DFT results

| formula | symmetry | system | method | median energy of the optical transitions [eV] |
|---|---|---|---|---|
| strontium silver selenide (SrAg2Se2) | I4/mmm, No. 139 | - | DFT-LDA | 3.313 |
| Rb2NaAlCl6 | Fm-3m | - | DFT-LDA | 9.656 |
| Ba2HfS4 | I4/mmm | - | r²SCAN | 5.479 |
| Rb2KIrO6 | Fm-3m | - | MS0 | 2.057 |
| sodium copper aluminum oxide (NaCuAl2O4) | R-3m, No. 166 | 1 + 1 superlattice | LAK | 10.99 |
| potassium strontium antimonide (KSrSb) | P4/nmm, No. 129 | on the lattice of KCaSb | MVS | 4.370 |
| CuAlO2 | R-3m | - | HSE | 10.78 |
| RbInF2Cl2 | P4/mmm, No. 123 | - | HSE06+BSE | 8.796 |
| scandium copper oxide (ScCuO2) | C2/m, No. 12 | - | AK13 | 6.303 |
| CaAg2Se2 | I4/mmm | - | HSE06+BSE | 3.729 |
| yttrium gold oxide (YAuO2) | R-3m, No. 166 | - | mBJ | 7.225 |
| magnesium aluminum niobium oxide (Mg2AlNbO6) | Fm-3m, No. 225 | - | HSE | 10.02 |
| RbK2OCl | P4/mbm, No. 127 | - | HSE | 10.73 |
| bismuth niobate (BiNbO4) | C2, No. 5 | - | HSE06+BSE | 6.131 |
| Be2TeO | Cmmm | - | TM | 5.620 |
| hexagonal delafossite YCuO2 | - | - | CAM-B3LYP | 12.31 |